Calculated properties

Crystal	Symmetry	Case	Theory	Remark	Surface energy γ [J m-2]
(110) Hf<sub>3</sub>Pd<sub>5</sub> surface	P4/mmm, No. 123	7.2 Å film	DFT (r2SCAN)	-	1.64
(11-20) Ca<sub>2</sub>H<sub>3</sub>Br surface	P-3m1, No. 164	11.6 Å film	DFT-LDA	doubtful: it includes the strain energy of another functional's geometry	0.66
(11-20) SnGe<sub>4</sub>SSe<sub>4</sub> surface	R3m, No. 160	5.9 Å film	DFT (PBEsol)	-	0.43
(100) MnPdNiGa surface	I-4m2, No. 119	7.6 Å film	hybrid DFT (HSE06)	doubtful: it includes the strain energy of another functional's geometry	1.50
Sc6Sn2O	P-3m1	(0001) surface, 20.4 Å film	MACE-MPA-0 (machine-learned potential)	-	1.12
Ir2ZnGa	P4/mmm	(110) surface, 12.7 Å film	HISS	doubtful: it includes the strain energy of another functional's geometry	2.27
(11-20) FeCo<sub>3</sub>Pd<sub>2</sub> surface	P3m1, No. 156	3.9 Å film	DFT-LDA	doubtful: it includes the strain energy of another functional's geometry	2.72
Ti4NiAl7	Immm	(001) surface, 12.0 Å film	hybrid DFT (HSE06)	doubtful: it includes the strain energy of another functional's geometry	1.88
Y3Se2	R-3c	(10-11) surface, 14.2 Å film	DFT (r2SCAN)	-	0.84
SrPtCuAl5(0 1 0) slab	Imm2, No. 44	14.6 Å thick film	r2SCAN+D3(BJ)-ATM+SOC	doubtful: it includes the strain energy of another functional's geometry	1.48
(11-20) KVSe<sub>2</sub> surface	P6<sub>3</sub>/mmc, No. 194	5.2 Å film	DFT (PBEsol)	doubtful: the cells may differ in a second way, such as a distortion that only some of them made, so their differences needn't come from the stated change	0.51
RbO<sub>2</sub> (rubidium hyperoxide)	C2/c, No. 15	(010) slab, 6.8 Å film	DFT (PBEsol)	-	0.22